According to PBEsol ΔSCF on r2SCAN+rVV10 geometries, a Bi atom (in C6H18BiClSbSi2; bonded to Cl and Sb, and to O of the surface) of the adsorbed product of the step O-BiCl2* + Sb(SiMe3)3 → O-BiCl(Sb(SiMe3)2)* + SiMe3Cl (earlier: BiCl3 binds at O-H and loses Cl as HCl) on silanol-terminated SiO$_2$ (α-cristobalite, (101) face) with 4.9 single ≡Si–OH sites per nm² (at a coverage of 0.61/nm²) (remark: its lab check passed, but had no case like this; its calibration, in a metal, may not carry over; the product may have lower forms; less sure, as electrons probably drifted into a level that the hole pulls down) has a Bi 4f7/2 core ionization energy (relative to the vacuum level of the surface with no adsorbate, calibrated using one experimental peak) of 164.39 eV.